Simulation summary

the second transition state in the aqueous oxidation of the Si-Si bond of SiH2(OH)-SiH(SiH3)2 (a cluster model of silicon) by HO2⁻ (3 further explicit waters, etchant at 1 mol/L, multistep oxidation; at this point: Si-O forms, Si-Si breaks, O-O breaks and H transfer) was studied in ωB97M-V/SMD//B3LYP-D4, where its Si-Si Wiberg bond order (bond to the leaving group) equals 0.64, its intrinsic atomic orbital charge on the central Si equals 1.07 e and its intrinsic atomic orbital charge on the leaving Si equals -0.07 e. Within ωB97M-V/SMD//B3LYP-D4, the first intermediate in the aqueous cleavage of the Si-Si bond of Si(SiH3)2(OH)-SiH3 (a cluster model of silicon) by HF2⁻ (3 further explicit waters, etchant at 1 mol/L, associative path; at this point: adduct) is found to have a Si-Si Wiberg bond order (bond to the leaving group) of 0.97, an intrinsic atomic orbital charge on the central Si of 0.51 e, an intrinsic atomic orbital charge on the leaving Si of 0.40 e and a Si-F Wiberg bond order (new bond) of 0.20. Within ωB97M-V/SMD//B3LYP-D4, the intermediate in the aqueous cleavage of the Si-Si bond of SiHF2-SiH3 (a cluster model of silicon) by HF (3 further explicit waters, etchant at 1 mol/L, associative path; at this point: adduct) is found to have a Si-Si Wiberg bond order (bond to the leaving group) of 0.92, an intrinsic atomic orbital charge on the central Si of 1.35 e and an intrinsic atomic orbital charge on the leaving Si of 0.29 e. Within ωB97M-V/SMD//B3LYP-D4, the second transition state in the aqueous oxidation of the Si-Si bond of SiH(OH)2-SiH3 (a cluster model of silicon) by HO2⁻ (3 further explicit waters, etchant at 1 mol/L, multistep oxidation; at this point: Si-O forms, Si-Si breaks, O-O breaks and H transfer) is found to have a Si-Si Wiberg bond order (bond to the leaving group) of 0.71, an intrinsic atomic orbital charge on the central Si of 1.33 e and an intrinsic atomic orbital charge on the leaving Si of 0.28 e. Within ωB97M-V/SMD//B3LYP-D4, the second transition state in the aqueous oxidation of the Si-Si bond of Si(AsH2)(SiH3)(OH)-SiH3 (a cluster model of silicon with arsenic) by H2O2 (3 further explicit waters, etchant at 1 mol/L, multistep oxidation; at this point: Si-O forms, Si-Si breaks, O-O breaks and H transfer) is found to have a Si-Si Wiberg bond order (bond to the leaving group) of 0.70, an intrinsic atomic orbital charge on the central Si of 0.84 e and an intrinsic atomic orbital charge on the leaving Si of 0.29 e. Within ωB97M-V/SMD//B3LYP-D4, the first transition state in the aqueous cleavage of the Si-Si bond of Si(SiH3)F2-SiH3 (a cluster model of silicon) by water (helped by ethylenediamine) (3 further explicit waters, etchant at 1 mol/L, associative path; at this point: Si-O forms and H transfer) is found to have a Si-Si Wiberg bond order (bond to the leaving group) of 0.92, an intrinsic atomic orbital charge on the central Si of 1.18 e, an intrinsic atomic orbital charge on the leaving Si of 0.30 e and a Si-O Wiberg bond order (forming bond) of 0.42. Within ωB97M-V/SMD//B3LYP-D4, the intermediate in the aqueous oxidation of the Si-Si bond of Si(SiH3)2(OH)-SiH3 (a cluster model of silicon) by peracetic acid with HF (3 further explicit waters, etchant at 1 mol/L, its parts already together, multistep oxidation; at this point: adduct) is found to have a Si-Si Wiberg bond order (bond to the leaving group) of 0.89, an intrinsic atomic orbital charge on the central Si of 0.71 e and an intrinsic atomic orbital charge on the leaving Si of 0.32 e. the first transition state in the aqueous oxidation of the Si-Si bond of SiH-Si at a corner of a ten-atom cage cut from silicon and capped with H, as on a (111) face (a cluster model of silicon) by HO2⁻ (3 further explicit waters, etchant at 1 mol/L, multistep oxidation; at this point: Si-O forms) was studied in ωB97M-V/SMD//B3LYP-D4, where its Si-Si Wiberg bond order (bond to the leaving group) equals 0.98, its intrinsic atomic orbital charge on the central Si equals 0.03 e and its intrinsic atomic orbital charge on the leaving Si equals 0.34 e. the first intermediate in the aqueous cleavage of the Si-Si bond of SiH2(OH)-SiH2OH (a cluster model of silicon) by water (3 further explicit waters, in pure water, associative path; at this point: adduct) was studied in ωB97M-V/SMD//B3LYP-D4, where its Si-Si Wiberg bond order (bond to the leaving group) equals 0.90, its intrinsic atomic orbital charge on the central Si equals 0.89 e and its intrinsic atomic orbital charge on the leaving Si equals 0.73 e. the first transition state in the aqueous cleavage of the Si-Si bond of SiH2(OH)-Si(OH)3 (a cluster model of silicon) by HF (3 further explicit waters, etchant at 1 mol/L, associative path; at this point: Si-F forms and 2 H transfers) was studied in ωB97M-V/SMD//B3LYP-D4, where its Si-Si Wiberg bond order (bond to the leaving group) equals 0.87, its intrinsic atomic orbital charge on the central Si equals 0.78 e, its intrinsic atomic orbital charge on the leaving Si equals 1.52 e and its Si-F Wiberg bond order (forming bond) equals 0.09. Within ωB97M-V/SMD//B3LYP-D4, the intermediate in the aqueous oxidation of the Si-Si bond of Si(SiH3)F2-SiH3 (a cluster model of silicon) by peracetic acid with HF (3 further explicit waters, etchant at 1 mol/L, its parts already together, multistep oxidation; at this point: adduct) is found to have a Si-Si Wiberg bond order (bond to the leaving group) of 0.90, an intrinsic atomic orbital charge on the central Si of 1.15 e, an intrinsic atomic orbital charge on the leaving Si of 0.32 e and a Si-O Wiberg bond order (new bond) of 0.46. Within ωB97M-V/SMD//B3LYP-D4, the second transition state in the aqueous cleavage of the Si-Si bond of Si(SiH3)(OH)2-SiH3 (a cluster model of silicon) by HF (3 further explicit waters, etchant at 1 mol/L, associative path; at this point: Si-Si breaks and 2 H transfers) is found to have a Si-Si Wiberg bond order (bond to the leaving group) of 0.13, an intrinsic atomic orbital charge on the central Si of 1.53 e and an intrinsic atomic orbital charge on the leaving Si of -0.26 e. Within ωB97M-V/SMD//B3LYP-D4, the second transition state in the aqueous oxidation of the Si-Si bond of Si(OH)3-SiH3 (a cluster model of silicon) by HO2⁻ (3 further explicit waters, etchant at 1 mol/L, multistep oxidation; at this point: Si-O forms, Si-Si breaks, O-O breaks and H transfer) is found to have a Si-Si Wiberg bond order (bond to the leaving group) of 0.61, an intrinsic atomic orbital charge on the central Si of 1.64 e and an intrinsic atomic orbital charge on the leaving Si of 0.22 e. the second transition state in the aqueous cleavage of the Si-Si bond of Si(SiH3)2(OH)-SiH3 (a cluster model of silicon) by water (6 further explicit waters, in pure water, associative path; at this point: Si-Si breaks and H transfer) was studied in ωB97M-V/SMD//B3LYP-D4, where its Si-Si Wiberg bond order (bond to the leaving group) equals 0.42, its intrinsic atomic orbital charge on the central Si equals 0.89 e and its intrinsic atomic orbital charge on the leaving Si equals -0.08 e. the second transition state in the aqueous cleavage of the Si-Si bond of SiH2(OH)-Si(SiH3)(GeH3)2 (a cluster model of SiGe) by HF (3 further explicit waters, etchant at 1 mol/L, associative path; at this point: Si-Si breaks) was studied in ωB97M-V/SMD//B3LYP-D4, where its Si-Si Wiberg bond order (bond to the leaving group) equals 0.10, its intrinsic atomic orbital charge on the central Si equals 1.42 e and its intrinsic atomic orbital charge on the leaving Si equals -0.44 e. the first transition state in the aqueous oxidation of the Si-Si bond of SiF3-SiH3 (a cluster model of silicon) by H2O2 (3 further explicit waters, etchant at 1 mol/L, multistep oxidation; at this point: Si-O forms) was studied in ωB97M-V/SMD//B3LYP-D4, where its Si-Si Wiberg bond order (bond to the leaving group) equals 0.92, its intrinsic atomic orbital charge on the central Si equals 1.64 e, its intrinsic atomic orbital charge on the leaving Si equals 0.34 e and its Si-O Wiberg bond order (forming bond) equals 0.22.